{"formula": "thermal ALD of RuAl on Al/Ru-terminated RuAl(110) from Ru(acac)3, then Al(CH3)3", "case": "doses: 10 Pa for 2 s then 100 Pa for 10 s, with 5 s purges, acac: acetylacetonate", "xc": "a mean-field microkinetic model on optB88-vdW//rev-vdW-DF2 (worse than guessing on published processes)", "remark": "this model missed its lab check; the precursor already loosens a ligand as it lands; the model has no sink for the precursor's carbon, so any that stays limits growth; no growth of RuAl, with solid C favoured; that may be false, as this functional puts deposition too far uphill; not yet steady", "net Al growth per cycle (100 °C) [atoms/nm²]": 0.011, "net Ru growth per cycle (100 °C) [atoms/nm²]": 0.00, "net Al growth per cycle (300 °C) [atoms/nm²]": 0.00, "net Ru growth per cycle (300 °C) [atoms/nm²]": 0.00}
{"formula": "thermal atomic layer deposition of NiAl on Al-terminated NiAl(100) using Ni(CO)4 followed by Al(CH3CH(CH2)CH3)3", "case": "doses: 10 Pa for 2 s then 100 Pa for 10 s, with 5 s purges", "xc": "a mean-field microkinetic model on rev-vdW-DF2 (worse than guessing on published processes)", "remark": "this model missed its lab check; growth from the precursor alone may be false; the model has no sink for the precursor's carbon, so any that stays limits growth; saturation is unsure, as dense layers rebuild the surface; unlimited, CVD-like growth from an endless supply of gas, off the film's composition, with solid C favoured; the co-reactant alone keeps depositing its own metal; not yet steady", "net Al growth per cycle (200 °C) [atoms/nm²]": 400, "net Ni growth per cycle (200 °C) [atoms/nm²]": 30}
{"formula": "thermal ALD of CuAl2 on Al/Cu-terminated θ-CuAl2(101) from Cu(hfac)(vtms), then Al(CH3)3, then H2", "case": "doses: 10 Pa for 2 s then 100 Pa for 10 s then 100 Pa for 10 s, with 5 s purges, hfac: hexafluoroacetylacetonate, vtms: vinyltrimethylsilane, SiC5H12", "xc": "a mean-field microkinetic model on r2SCAN+rVV10//rev-vdW-DF2 (worse than guessing on published processes)", "remark": "this model missed its lab check; the precursor already loosens a ligand as it lands; the model has no sink for the precursor's carbon, so any that stays limits growth; saturation is unsure, as dense layers rebuild the surface; the cycles deposit an excess of the co-reactant's metal, with solid C favoured; the co-reactant alone keeps depositing its own metal", "net Al growth per cycle (400 °C) [atoms/nm²]": 69, "net Cu growth per cycle (400 °C) [atoms/nm²]": 0.00}